Calculated properties

Al6 Ga2 Ni1 (P-62m)
functional: r²SCAN-L
density of states within about 0.2 eV of the Fermi energy: 0.216 states/eV per atom

B2 Co1 Ir1 Sr1 (I-4m2)
functional: HSE12s
remark: without LO-TO splitting
maximum zone-center phonon frequency (no LO-TO splitting): 703 cm-1

Cd3 S3 Te2 Zn2 (C2)
functional: DFT (PBEsol)
remark: doubtful
orientationally averaged electronic relative permittivity ε_r,∞: 7.688
directionally averaged long-wavelength refractive index: 2.773

Ni1 Pt2 Ru3 (P4/mmm), biaxially strained by +0.75% in the (100) plane
functional: DFT (r2SCAN)
c-axis length: 11.38 Å
density: 15.19 g cm⁻³
avg. NN distance r_NN: 2.609 Å
shortest Pt–neighbor distance in the first coordination shell: 2.670 Å
maximum distance from Pt to its first-shell neighbors: 2.766 Å
strain component in the direction normal to (100): -0.599 %